Computed values

With r²SCAN on HSE06 geometries, we obtain for Cr on Hf's site in monoclinic HfO2 (space group P21/c) (charge -2, spin 2, about C1 symmetry, nucleus: O with 3 Hf at 2.05 to 2.13 Å, 3.31 Å from the atom with the most spin) (remark: in a test radical the isotropic part was over 25% off the all-electron value) an isotropic hyperfine parameter a for ¹⁷O of -1.71 MHz and an axial component of the ¹⁷O hyperfine tensor, (A∥ − A_iso)/2 of -0.60 MHz.

Calculations on vanadium substituting for silicon in alpha-quartz silica (charge 0, spin 1/2, about C2 symmetry, nucleus: O with 2 Si at 1.61 Å, 3.99 Å from the atom with the most spin, mean of 2 alike) with r²SCAN on HSE06 geometries (remark: in a test radical the isotropic part was over 25% off the all-electron value) yield an isotropic hyperfine parameter a for ¹⁷O of -0.20 MHz and an axial component of the ¹⁷O hyperfine tensor, (A∥ − A_iso)/2 of -0.17 MHz.

Calculations on a nearest-neighbor Ga_Zn–N_O pair in InGaZnO4 (IGZO) (space group #10) (Ga and Zn ordered in rows, charge +1, spin 1/2, on the O site with 2 Ga and 2 Zn at a mean 2.03 Å, about Cs symmetry, nucleus: O with 1 Ga at 1.91 Å and 3 In at 2.20 to 2.21 Å, 2.8 Å from the atom with the most spin) with r²SCAN on HSE06 geometries (remark: in a test radical the isotropic part was over 25% off the all-electron value) yield an isotropic hyperfine parameter a for ¹⁷O of -6.72 MHz and an axial component of the ¹⁷O hyperfine tensor, (A∥ − A_iso)/2 of -5.61 MHz.

With DD-PBE0 on HSE06 geometries, we obtain for C on O's site in β-Ga2O3 (space group C2/m) (charge +1, spin 1/2, on the O site with 3 Ga at a mean 1.87 Å, about Cs symmetry, nucleus: O with 1 C at 1.45 Å and 2 Ga at 1.99 to 2.00 Å, 1.45 Å from the atom with the most spin) (remark: this charge is never the stable one) an isotropic hyperfine parameter a for ¹⁷O of -6.22 MHz, an axial component of the ¹⁷O hyperfine tensor, (A∥ − A_iso)/2 of -11.8 MHz, an electric quadrupole interaction constant eQV_zz/h of O-17 of -7.43 MHz and a local spin population from Voronoi analysis of 0.063 electrons.